Computed values

SrAg<sub>2</sub>Ge<sub>2</sub> (strontium silver germanide) (I4/mmm); DFT-r2SCAN; (s<sub>11</sub> + s<sub>12</sub>) at T = 0 K 10.0 1/TPa; s<sub>13</sub>(0 K) -4.42 1/TPa; s<sub>33</sub>(0 K) 12.5 1/TPa
Sc4Zr3O12 (P-1), at 300 K; DFT-r2SCAN; 50% thermal conductivity accumulation frequency 59 cm⁻¹; 90% thermal conductivity accumulation frequency 190 cm⁻¹
Ag<sub>2</sub>Cu<sub>2</sub>O<sub>6</sub>Te (C2/m); DFT-r2SCAN (remark: without LO-TO splitting); highest-frequency Γ mode without LO–TO splitting 645 cm⁻¹
NaDySe<sub>2</sub> (sodium dysprosium selenide) (R-3m); r²SCAN+rVV10; ω<sub>max</sub> 225 cm⁻¹; zone-center wavenumber ν<sub>LO</sub> of the highest longitudinal mode 225 cm⁻¹; mean vibrational frequency 132 cm⁻¹; Debye temperature from the first moment of the phonon density of states 254 K; largest phonon DOS gap 0 cm⁻¹; zero-point vibrational energy 24.6 meV atom⁻¹